Computed values

Calculations on an In atom (bonded to 6 O; 3.29 Å from the defect) at an O vacancy with one H 3.5 Å away (charge -1; as H on metal; the missing O was bonded to 1 Ga and 3 Zn; the metals nearest to the vacant site are Zn at 1.5 Å, Ga at 1.7 Å, Zn at 2.0 Å, In at 3.3 Å and Ga at 3.5 Å) in non-crystalline In–Ga–Zn oxide with [In]:[Ga]:[Zn] = 3:2:1 with DFT (r2SCAN) (remark: not checked against measurements; a learned potential made the glass; metals trap two of the electrons, and in HSE06 such forms are almost never as stable as charge +1; without the cell's charged background, about 0.2 eV higher per unit of positive charge; with the core hole its sign may differ) yield an initial-state In 1s binding energy relative to the average for indium in the defect-free film of 0.49 eV and an initial-state chemical shift of the In 1s XPS binding energy from the same atom's defect-free value of 0.17 eV.

With DFT (r2SCAN), we obtain for an In atom (bonded to 5 O; 2.73 Å from the defect) at interstitial H (charge -1; as a hydroxyl; nearest metals In at 2.5 Å, In at 2.6 Å, In at 2.6 Å, In at 2.7 Å and In at 3.0 Å) in amorphous-phase In<sub>2</sub>O<sub>3</sub> (remark: not checked against measurements; a learned potential made the glass; it may ionize in a larger cell; metals trap two of the electrons, and in HSE06 such forms are almost never as stable as charge +1; includes a lasting rearrangement of the glass; without the cell's charged background, about 0.2 eV higher per unit of positive charge; with the core hole its sign may differ) an initial-state In 1s binding energy relative to the average for indium in the defect-free film of 0.58 eV and an initial-state chemical shift of the In 1s XPS binding energy from the same atom's defect-free value of 0.04 eV.

With DFT (r2SCAN), we obtain for an In atom (bonded to 6 O; 3.21 Å from the defect) at an O vacancy (charge +2; the missing O was bonded to 2 In and 1 Ga; nearest metals Ga at 2.1 Å, In at 2.5 Å, In at 2.7 Å, In at 3.1 Å and In at 3.2 Å) in amorphous indium gallium oxide with an atomic In:Ga ratio of 3:1 (remark: not checked against measurements; a learned potential made the glass; without the cell's charged background, about 0.2 eV higher per unit of positive charge; with the core hole its sign may differ) an initial-state In 1s binding energy relative to the average for indium in the defect-free film of 0.14 eV and an initial-state chemical shift of the In 1s XPS binding energy from the same atom's defect-free value of 0.27 eV.

Calculations on an In atom (bonded to 6 O; 2.98 Å from the defect) at an O vacancy holding one H (charge +1; as H on metal; the missing O was bonded to 4 In; nearest metals In at 2.0 Å, In at 2.3 Å, In at 2.4 Å, In at 2.5 Å and In at 3.3 Å) in amorphous indium gallium oxide with an atomic In:Ga ratio of 2:1 with DFT (r2SCAN) (remark: not checked against measurements; a learned potential made the glass; includes a lasting rearrangement of the glass; without the cell's charged background, about 0.2 eV higher per unit of positive charge; with the core hole its sign may differ) yield an initial-state In 1s binding energy relative to the average for indium in the defect-free film of -0.06 eV and an initial-state chemical shift of the In 1s XPS binding energy from the same atom's defect-free value of 0.03 eV.

Calculations on an In atom (bonded to 5 O; to 4 O without the defect; 2.84 Å from the defect) at interstitial H (charge +1; as a hydroxyl; nearest metals Ga at 2.5 Å, In at 2.6 Å, In at 2.8 Å, In at 2.8 Å and In at 3.1 Å) in non-crystalline In–Ga–Zn oxide with [In]:[Ga]:[Zn] = 2:3:1 with DFT (r2SCAN) (remark: not checked against measurements; a learned potential made the glass; without the cell's charged background, about 0.2 eV higher per unit of positive charge; with the core hole its sign may differ) yield an initial-state In 1s binding energy relative to the average for indium in the defect-free film of -0.11 eV and an initial-state chemical shift of the In 1s XPS binding energy from the same atom's defect-free value of -0.20 eV.